First-principles data

Formula; Space group; Functional; Remark; Result
tetragonal PaCaNa2F8; I-4m2; r2SCAN meta-GGA; -; "n-type DOS effective mass 15 m₀; 300 K effective density of conduction-band states NC 1.5e+21 per cm³; spacing of the two lowest conduction bands in the spin channel of the CBM 0.00 eV; energy separation to the opposite-spin conduction band minimum 0.63 eV; hole density-of-states effective mass 22 m₀; valence band effective density of states Nv at 300 K 2.6e+21 per cm³"
Pt2Bi3Te; P-3m1; r2SCAN+rVV10; -; "real permittivity ε′ at 633 nm -11; imaginary dielectric function ε2(633 nm) 21"
tetragonal Zn5Pd2RhMg2; P4/mbm; r2SCAN meta-GGA; -; DOS(EF) 0.32 per eV per atom
orthorhombic Ir6NbMg5; Immm; r2SCAN meta-GGA; -; "Nb-4d N(EF) per eV per Nb atom 0.40; Ir-5d N(EF) per eV per Ir atom 0.34"
hexagonal Fr3P; P63/mmc; r2SCAN+rVV10; -; "imaginary part of the interband dielectric function at 3 eV 6.5; imaginary part of the interband dielectric function at 5 eV 2.6"
ZnCo2F6; P-31m; r2SCAN+U; -; enthalpy of formation -2.4 eV/atom
Sc3RhN; Cmcm; r2SCAN meta-GGA; elastically unstable; "single-crystal elastic constant C44 -20.1 GPa; single-crystal elastic constant C55 70.7 GPa; single-crystal elastic constant C66 53.9 GPa"
CaNi3P2; C2/m; r2SCAN meta-GGA; -; "imaginary part of the interband dielectric function at 0.5 eV 51; imaginary part of the interband dielectric function at 0.75 eV 32; imaginary part of the interband dielectric function at 1 eV 27; imaginary part of the interband dielectric function at 1.25 eV 27; imaginary part of the interband dielectric function at 1.5 eV 22; imaginary part of the interband dielectric function at 2 eV 16"